Computed values

rev-vdW-DF2//r²SCAN+rVV10 run on W(100) surface carrying 20.0 adsorbed fluorine atoms per nm², with no termination before adsorption, A = 0.80 nm² per surface cell (remark: a rebuilt layer, which a real surface needn't reach; r2SCAN+rVV10 missed its lab check on level shifts; r2SCAN+rVV10's magnetism here may be an artefact) finished: work function Φ = 6.05 eV, work function change relative to the unmodified surface = 1.48 eV
HSE06 on r²SCAN geometries run on amorphous InGaO_x (In/Ga = 1/2), O atom (bonded to 2 In and 1 Ga; to 1 In and 2 Ga without the defect; 3.31 Å from the defect) at an O vacancy (charge +2; the missing O was bonded to 3 In and 1 Ga; nearest metals Ga at 2.3 Å, In at 2.3 Å, In at 2.4 Å, In at 2.7 Å and Ga at 2.9 Å) (remark: such values missed their lab check; a learned potential made the glass) finished: NQCC C_Q for ¹⁷O = 3.10 MHz
LAK on r²SCAN geometries run on amorphous GaZnO_x (Ga/Zn = 2/1), O atom (bonded to 3 Ga; to 2 Ga without the defect; 3.33 Å from the defect) at interstitial H (charge -1; as a hydroxyl; nearest metals Ga at 2.5 Å, Ga at 2.7 Å, Ga at 3.1 Å, Ga at 3.3 Å and Ga at 3.3 Å) (remark: such values missed their lab check; a learned potential made the glass; metals trap two of the electrons; includes a lasting rearrangement of the glass) finished: NQCC C_Q for ¹⁷O = 5.86 MHz
HSE06 ΔSCF on r²SCAN+rVV10 geometries run on anatase TiO2(001) hydroxylated to 4.7 terminal OH groups/nm², C atom (in C6H18N3O3Ti; bonded to 3 H and N; one of 5 alike) of the adsorbed product of the step O-Ti(NMe2)3* + O3 → O-Ti(NMe2)2(NMeCH2-OOOH)* (earlier: Ti(NMe2)4 binds at O-H and loses NMe2 as HNMe2), surface concentration Γ = 0.78 nm⁻² (remark: its lab check passed, but had no case like this; the real surface's full reconstruction is left out; the product may have lower forms) finished: BE(C 1s) relative to E_vac of the surface prior to adsorption (single-line experimental calibration) = 290.99 eV
PBEsol run on OH-functionalized 4H-SiC(0001) with one group per top-layer Si atom, band of the bend of OH bonded to Si (3 modes per cell) at the reacting site before the step O-H* + SiMe3(NMe2) → O-SiMe3* + HNMe2, A_cell = 1.0 nm² (remark: not checked against measurements; an idealized termination) finished: IR intensity per cell with the field normal to the surface = 89 km/mol
rev-vdW-DF2 run on single Ir atom adsorbed on the bare (-111) surface of monoclinic ZrO2, unreacted with the surface (remark: the same calculation in r2SCAN+rVV10 missed its lab check; rests on an intact structure that is metastable against reacting with the surface) finished: E_b = E_slab + E_atom − E_slab+atom = 3.27 eV
r2SCAN run on zincblende gallium monoarsenide, antisite arsenic on the gallium sublattice next to a magnesium atom occupying a gallium lattice site, defect charge of -1 finished: Bader charge on a single As atom at 4.4 Å from the defect centre, the higher of 2 distinct values there = -0.57 e, ⟨q_Bader⟩ over 2 Ga atoms at 5.2 Å from the defect centre = 0.66 e, ⟨q_Bader⟩ over 2 Ga atoms at 5.4 Å from the defect centre = 0.67 e, Q_Ga (Bader, single atom at r = 5.9 Å from the defect centre) = 0.66 e
rev-vdW-DF2//r²SCAN+rVV10 run on H2O2 adsorbed on aminated monoclinic HfO2(001), with 3.8 bridging NH2 and 3.8 bridging OH per nm², coverage 0.95 per nm², intact (remark: not checked against measurements; the surface is metastable, as it has a lower form) finished: adsorption energy, negative when adsorption is favourable = -0.92 eV
ωB97M-V/C-PCM//B3LYP-D4 run on the aqueous oxidation of the Si-H bond of Si(SiH3)(OH)2-H (a cluster model of silicon) by H2O2 with NH3, 3 further explicit waters, etchant at 1 mol/L, its parts already together, multistep oxidation (remark: this method missed its lab check) finished: Gibbs free energy of the reactant complex relative to the separated reactants at 25 °C = 29.2 kJ mol⁻¹, ΔG of TS1 for Si-O bond formation at 25 °C with respect to the separate reactants = 55.0 kJ mol⁻¹, Gibbs free energy of the intermediate (adduct) relative to the separated reactants at 25 °C = 27.3 kJ mol⁻¹, TS2 free energy relative to the sum of the isolated reactants (H-O forms as Si-H and O-O break with H transfer, T = 25 °C) = 79.7 kJ mol⁻¹, ΔG_PC relative to isolated reactants (T = 25 °C) = -422.4 kJ mol⁻¹
HSE06-D3(BJ)//r²SCAN+rVV10 run on HfF4(-111), reaction Hf* + 4 F* + 4 CH3OH(g) → Hf vacancy + Hf(OCH3)4(g) + 4 HF(g) at a top Hf atom (originally bonded to 6 F), A = 1.78 nm² per surface cell (remark: r2SCAN+rVV10 missed its lab check on which materials etch) finished: energy change of the overall reaction per etched atom = 4.50 eV
rev-vdW-DF2 on r²SCAN+rVV10 geometries run on one Zr atom on free-standing monolayer 1H-MoSe2 with O in place of one Se of the upper face (remark: the same calculation in r2SCAN+rVV10 missed its lab check; a lower state that displaces an atom of the sheet isn't counted) finished: E_ads at the most favorable site, referenced to the isolated atom, positive for binding = 4.45 eV, relative energy of the deepest site (zero: adatom on pristine sheet) = -1.87 eV
DD-RSH-CAM run on IGZO (ZnInGaO4) (space group R3m), calcium atom occupying an indium lattice site finished: off-center displacement of Ca (charge state +1) = 0.08 Å
HSE06 on r²SCAN geometries run on nickel interstitial in amorphous SiOCN with 11% hydrogen, 0 charge state, average over supercells (remark: not checked against measurements; the glass is a bond-switching model; a lower path may be missing) finished: E_m for migration 10 Å away from the lowest-energy site = 2.48 eV
r2SCAN run on amorphous mixed oxide of indium, gallium and zinc in the atomic proportions 1:1:4, In atom (bonded to 5 O; 3.97 Å from the defect) at an O vacancy (charge 0; the missing O was bonded to 1 In, 1 Ga and 2 Zn; nearest metals Ga at 1.6 Å, Zn at 1.7 Å, In at 2.1 Å, Zn at 2.6 Å and Ga at 3.3 Å) (remark: not checked against measurements; a learned potential made the glass; with the core hole its sign may differ) finished: initial-state In 1s core-level shift (CLS) from the mean In binding energy in the defect-free film = 0.01 eV, In 1s binding energy shift in the initial-state approximation, relative to the same atom without the defect = -0.03 eV
r²SCAN + harmonic transition-state theory run on ZrSi2 (space group Cmcm), Ar migration by the interstitial mechanism, at rest Ar takes a site of Si and pushes that atom out, in the fastest direction, along [100], under 1 bar of Ar, as if the solution stayed dilute and no compound formed (remark: not checked against measurements; the small cell strains the saddle, raising its energy; one saddle of the network is mostly a move of host atoms, with an assumed prefactor; reaching this path from the most stable site may cost more) finished: base-10 logarithm of the permeability in atoms per meter per second at 100 °C = -106.4, base-10 logarithm of the permeability in atoms per meter per second at 400 °C = -52.3, base-10 logarithm of the permeability in atoms per meter per second at 800 °C = -27.2
ωB97X-D3(BJ) run on the product complex of the gas-phase protolysis TaCp(CO)4 + HCOOH → Ta(HCOO)(CO)4 + CpH, singlet finished: ΔS with respect to the free reactants at 298 K and 1 bar = -174.4 J/(mol K), overall charge on the first reactant's atoms by Hirshfeld (stockholder) partitioning = 0.32 e